Calculated properties

Crystal, Symmetry, Case, Functional, Remark, Result
InGaSeTe, Ima2, biaxially strained by -2.4% in the (001) plane, PBEsol, -, strain energy per atom 6.359 meV/atom; mean in-plane normal stress in the tension-positive convention -1.585 GPa
filled skutterudite LaFe4P12, -, biaxially strained by +1.5% in the (001) plane, MACE-MPA-0 (machine-learned potential), -, strain energy per atom 7.527 meV/atom; mean in-plane normal stress in the tension-positive convention 5.525 GPa
GaBP2, R3m, biaxially strained by -4.5% in the (0001) plane, LAK, -, strain energy per atom 57.09 meV/atom; mean in-plane normal stress in the tension-positive convention -13.47 GPa
willemite-II silicon nitride, -, biaxially strained by +2% in the (001) plane, LDA, -, strain energy per atom 8.603 meV/atom; mean in-plane normal stress in the tension-positive convention 7.309 GPa
TiMo, C2/m, +0.75% uniaxial strain along [001], PET-OMat-S (machine-learned potential), -, strain energy per atom 0.343 meV/atom; uniaxial normal stress (compression negative) 0.896 GPa
Ba2SrTi3O9, Cmm2, "(010) plane strained biaxially by -3.6%, remaining dimensions unchanged", rigid-ion Morse (force field), doubtful, strain energy per atom 45.39 meV/atom; mean in-plane normal stress in the tension-positive convention -17.57 GPa
InGa2Al3As6, Pm, shear strain of +4.5% between the [010] and [001] directions, PBEsol, -, strain energy per atom 4.968 meV/atom; shear stress σs 1.490 GPa
Al2CS, R3m, -1% biaxial strain in the (0001) plane, PBE, -, strain energy per atom 2.723 meV/atom; mean in-plane normal stress in the tension-positive convention -2.783 GPa
ordered Ge0.5Si0.5O2, C2, "(001) plane strained biaxially by +1.5%, remaining dimensions unchanged", PET-OMat-S (machine-learned potential), -, strain energy per atom 1.661 meV/atom; mean in-plane normal stress in the tension-positive convention 1.052 GPa
Mn2AlSb, P21, "+2% strain along [001], no Poisson relaxation", MACE-MPA-0 (machine-learned potential), -, strain energy per atom 2.660 meV/atom; uniaxial normal stress (compression negative) 2.705 GPa
TiTaCo2Al8, Imm2, "(001) plane strained biaxially by +3%, remaining dimensions unchanged", PBEsol, doubtful, strain energy per atom 21.93 meV/atom
SnGe2, P-6m2, biaxially strained by -1% in the (0001) plane, PBE, -, strain energy per atom 2.356 meV/atom; mean in-plane normal stress in the tension-positive convention -1.286 GPa
HfGeTe4, Cmc21, +1.5% biaxial strain in the (010) plane, rev-vdW-DF2, -, strain energy per atom 3.160 meV/atom; mean in-plane normal stress in the tension-positive convention 1.119 GPa
B2 ruthenium aluminide, -, biaxially strained by +2% in the (111) plane, CHGNet 0.3.0 (machine-learned potential), -, strain energy per atom 6.874 meV/atom; mean in-plane normal stress in the tension-positive convention 4.157 GPa
WMoSe4, P-6m2, +2% biaxial strain in the (0001) plane, rev-vdW-DF2, -, strain energy per atom 10.36 meV/atom; mean in-plane normal stress in the tension-positive convention 4.040 GPa
ZrNi4Zn, F-43m, +1.6% uniaxial strain along [001], SevenNet-0 (machine-learned potential), -, strain energy per atom 1.125 meV/atom; uniaxial normal stress (compression negative) 1.748 GPa
Ga6AsSb5, Cm, biaxially strained by -1% in the (001) plane, r2SCAN, -, strain energy per atom 2.315 meV/atom; mean in-plane normal stress in the tension-positive convention -1.278 GPa
BaSrZr2O6, P4/mmm, "+3.6% biaxial strain in the (001) plane, other dimensions held", PBEsol, -, strain energy per atom 41.40 meV/atom; mean in-plane normal stress in the tension-positive convention 11.98 GPa
CdInAlO4, R3m, "ε_[11-20] = +2%, uniaxial", SevenNet-0+D3(BJ) (machine-learned potential), -, strain energy per atom 1.676 meV/atom; uniaxial normal stress (compression negative) 2.133 GPa
ordered Mg0.75Zn0.25O, Cmmm, biaxially strained by +2.4% in the (001) plane, PBE, -, strain energy per atom 11.46 meV/atom; mean in-plane normal stress in the tension-positive convention 7.576 GPa
HfZrTaSe6, -, "sheet, -0.75% biaxial strain in its plane", PET-MAD-S 1.6 (machine-learned potential), -, "strain energy per atom 1.285 meV/atom; average in-plane stress σ2D (+ tensile, − compressive) -0.706 N/m"
ordered Ge0.625Si0.375, Cm, biaxially strained by -4.5% in the (001) plane, Tersoff (force field), -, strain energy per atom 51.37 meV/atom; mean in-plane normal stress in the tension-positive convention -8.804 GPa
HfPtS2Te2, -, "sheet, +1.5% uniaxial strain along a shortest lattice vector, other dimensions held", PET-OMat-S (machine-learned potential), -, strain energy per atom 1.597 meV/atom; uniaxial stress (tension positive) 0.891 N/m
NbMnCoAl, F-43m, biaxially strained by -1.5% in the (001) plane, PBEsol, -, strain energy per atom 7.572 meV/atom; mean in-plane normal stress in the tension-positive convention -6.285 GPa